Simulation summary

Within r²SCAN, leningradite (V2Cu3PbO8Cl2) is found to have a root-mean-square displacement of lead atoms along a at 298 K of 0.139 angstrom, an rms displacement u_rms of Pb along [010] at T = 298 K of 0.093 angstrom, a Pb c-axis RMS displacement at 298 K of 0.123 angstrom, a root-mean-square displacement of copper atoms along a at 298 K of 0.091 angstrom, an rms displacement u_rms of Cu along [010] at T = 298 K of 0.108 angstrom and a Cu c-axis RMS displacement at 298 K of 0.077 angstrom.

Within r2SCAN+U, CeNbO4 [C2/c] is found to have a root-mean-square displacement of cerium atoms along a at 298 K of 0.076 angstrom, an rms displacement u_rms of Ce along [010] at T = 298 K of 0.077 angstrom, a Ce c-axis RMS displacement at 298 K of 0.079 angstrom, a root-mean-square displacement of niobium atoms along a at 298 K of 0.075 angstrom, an rms displacement u_rms of Nb along [010] at T = 298 K of 0.085 angstrom and a Nb c-axis RMS displacement at 298 K of 0.066 angstrom.